According to rev-vdW-DF2, a neutral Mo interstitial in Mo2S3Te [P3m1] (24-atom cell, from the pure elements) (remark: doubtful: the cells may differ in a second way, such as a distortion that only some of them made, so their differences needn't come from the stated change) has a formation enthalpy of 2.9 eV.
According to optB88-vdW, neutral interstitial Ta in alpha-tantalum hemicarbide [P-3m1] (27-atom cell, C-rich growth conditions) (remark: doubtful: it includes the strain energy of another functional's geometry) has a formation enthalpy of 11.1 eV.
According to MACE-MPA-0 (machine-learned potential), a neutral Al vacancy in alpha-sodium aluminate [R-3m] (28-atom supercell, +1.2% in-plane biaxial strain, (0001)-oriented in the ordered crystal's frame, pure-element reservoirs) has a formation enthalpy of 11.3 eV.
At the PBEsol level, a neutral O interstitial in Al2AsPO8 [I-4] (24-atom cell, from the pure elements) shows a formation enthalpy of 1.7 eV.